First-principles data

## α-cristobalite SiO2(101) with 4.9 Cl per nm², O atom (in O3; bonded to O, and to Si of the surface) of reacted O3 (turned into ClO3 (with Cl from the slab, on Si)), coverage 0.61 per nm²
r2SCAN ΔSCF on r2SCAN+rVV10 geometries results
remark: its lab check passed, but had no case like this; other products may be lower; less sure, as electrons probably drifted into a level that the hole pulls down
E_B(O 1s) (adsorbate-free surface E_vac = 0, calibrated to one experimental line): 538.37 eV
binding energy offset of the oxygen 1s photoemission peak from the substrate's own peak: -0.08 eV
final-state (screening) contribution to the O 1s binding energy shift from the substrate line: -1.08 eV